[DFT-r2SCAN] BaPt2GeSi (space group P4/nmm): avg. Bader vol. (Ba) = 22.6 Å³, avg. Bader vol. (Pt) = 23.8 Å³, avg. Bader vol. (Ge) = 16.7 Å³, avg. Bader vol. (Si) = 13.9 Å³
[DFT-r2SCAN] Sc2MgMn (space group P4/mmm): avg. Bader vol. (Sc) = 15.3 Å³, avg. Bader vol. (Mg) = 22.2 Å³, avg. Bader vol. (Mn) = 32.9 Å³
[DFT-r2SCAN] Co4Ir3 (space group Immm): avg. Bader vol. (Co) = 9.9 Å³, avg. Bader vol. (Ir) = 16.1 Å³
[DFT-r2SCAN] NbAu2 (space group P6/mmm): avg. Bader vol. (Nb) = 14.3 Å³, avg. Bader vol. (Au) = 18.7 Å³